SOGGA gives the (11-20) surface of Sc2C (P-3m1) (6.6 Å film) a density of states within about 0.2 eV of the Fermi level of 0.722 states/eV per atom.
r2SCAN predicts that the (11-20) surface of ZrTiAs2 (R3m) (5.5 Å film) has a density of states within about 0.2 eV of the Fermi level of 0.581 states/eV per atom.
AM05 predicts that Sc$_3$CP (Cmcm) has a density of states within about 0.2 eV of the Fermi level of 0.836 states/eV per atom.
vdW-DF-cx gives a (100) slab of HfNbAg (≈8 Å thick, Ag → Au substitution at the outermost Ag sites) a density of states within about 0.2 eV of the Fermi level of 0.813 states/eV per atom.
HSE06 predicts that CaMg$_2$Cu$_2$ (010) (Cmc2$_1$) (d$_{slab}$ = 9.0 Å) (remark: doubtful) has a density of states within about 0.2 eV of the Fermi level of 0.440 states/eV per atom.
r2SCAN gives Sc$_3$Rh$_2$Ag (110) (P4/mmm) (d$_{slab}$ = 6.8 Å) a density of states within about 0.2 eV of the Fermi level of 0.647 states/eV per atom.
LDA gives Mg$_4$ZrAg$_5$ (110) (P4/mmm) (d$_{slab}$ = 4.5 Å) a density of states within about 0.2 eV of the Fermi level of 0.760 states/eV per atom.
TASK predicts that La$_2$PdAl$_6$ (10$\bar{1}$0) (P$\bar{3}$m1) (d$_{slab}$ = 5.2 Å) (remark: doubtful) has a density of states within about 0.2 eV of the Fermi level of 0.395 states/eV per atom.
r2SCAN predicts that Fe2O3 (R-3c) has a density of states within about 0.2 eV of the Fermi level of 0.933 states/eV per atom, a spin polarisation near the Fermi level of -34.31 % and a largest spin moment on one atom of 2.884 μB. Experiment gives it an ordered moment of 5 μB (α, corundum, for Fe).
LDA gives the (101) surface of Rh2In2Sn (P4/mbm) (11.4 Å film) a density of states within about 0.2 eV of the Fermi level of 0.524 states/eV per atom.
vdW-DF3-opt2 gives a (10$\bar{1}$0) slab of Sc$_3$Pt$_2$ (≈12 Å thick, Pt → Ag substitution at the outermost Pt sites) a density of states within about 0.2 eV of the Fermi level of 0.948 states/eV per atom.
r2SCAN gives the (100) surface of Mn4RhCo3 (I4/mmm) (6.1 Å film) a density of states within about 0.2 eV of the Fermi level of 0.522 states/eV per atom, a spin polarisation near the Fermi level of -1.91 % and a largest spin moment on one atom of 3.824 μB.
PBEsol gives dititanium nitride (10$\bar{1}$0) (P$\bar{3}$1m) (d$_{slab}$ = 11.8 Å) a density of states within about 0.2 eV of the Fermi level of 0.787 states/eV per atom.
BLYP gives Sr$_6$AlSb$_2$ (10$\bar{1}$0) (P$\bar{6}$2m) (d$_{slab}$ = 22.4 Å) a density of states within about 0.2 eV of the Fermi level of 0.587 states/eV per atom.
r2SCAN gives Ru$_3$B (110) (Cmcm) (d$_{slab}$ = 5.3 Å) a density of states within about 0.2 eV of the Fermi level of 1.026 states/eV per atom.
r2SCAN predicts that the (100) surface of CaPtCuGa2 (I-4m2) (4.1 Å film) (remark: doubtful) has a density of states within about 0.2 eV of the Fermi level of 0.492 states/eV per atom.
HSE06 gives NbW$_4$Mo$_2$ (Fmm2) a density of states within about 0.2 eV of the Fermi level of 0.335 states/eV per atom.
HSE12s predicts that the (001) surface of Po (Pm-3m) (9.9 Å film) has a density of states within about 0.2 eV of the Fermi level of 0.589 states/eV per atom.
r2SCAN gives LaRuCo$_2$ (R3m) a density of states within about 0.2 eV of the Fermi level of 0.866 states/eV per atom, a mean Fermi velocity of 2.542 10⁵ m/s, a spin polarisation near the Fermi level of -18.88 % and a largest spin moment on one atom of 1.686 μB.
HISS predicts that Hf$_4$Ru$_3$Ir (100) (I4/mmm) (d$_{slab}$ = 4.6 Å) has a density of states within about 0.2 eV of the Fermi level of 0.453 states/eV per atom.
mBEEF predicts that SrMgPd (100) (Pnma) (d$_{slab}$ = 15.0 Å) (remark: doubtful) has a density of states within about 0.2 eV of the Fermi level of 0.481 states/eV per atom.
PBEsol gives the (010) surface of Sn2SiGe2 (C2/m) (5.7 Å film) a density of states within about 0.2 eV of the Fermi level of 0.420 states/eV per atom.
SG4 predicts that the (10-10) surface of Ca3NiIn3Ge2 (P-62m) (18.9 Å film) has a density of states within about 0.2 eV of the Fermi level of 0.478 states/eV per atom.
r2SCAN gives the (10-10) surface of Ca2Cu3Zn (P63/mmc) (13.8 Å film) a density of states within about 0.2 eV of the Fermi level of 0.533 states/eV per atom.